Q: What does rev-vdW-DF2//r²SCAN+rVV10 give for the reaction Ru(PhEt)(Et-chd·H)* + H2 → RuH(PhEt)(Et-chd·H)* + H* (with that H on an atom that held the fragment) on a-HfO2 surface terminated by OH (6.7 nm⁻²), with Ru(PhEt)(Et-chd) anchored through Ru to the O of a surface O-H group whose H has moved to the Et-chd ligand (simulation cell cross-section 1.19 nm²) (remark: not checked against measurements; one patch of a glass that a learned potential made; the precursor's own reaction is doubtful)?
A: The reaction energy (from the separated reactants to the adsorbed products) is 1.12 eV.

Q: What does HSE06-D3(BJ)//r²SCAN+rVV10 give for the reaction [C8H17O3P]H* + Hf(NMe2)4 → [C8H17O3P]Hf(NMe2)3* + HNMe2 (Hf(NMe2)4 = tetrakis(dimethylamido)hafnium) at a full inhibitor layer of octylphosphonic acid (bound by OctPO3H2 + OH* → PC8H18O3* + H2O; 4.1 per nm²) on amorphous SiO2 surface bearing 4.1 OH groups per nm² (simulation cell cross-section 1.45 nm²) (remark: not checked against measurements; a product has no bond to the surface, and might desorb; one patch of a glass that a learned potential made; other bonds change too; the slab has a lower form)?
A: The reaction energy (from the separated reactants to the separated products) is -0.52 eV.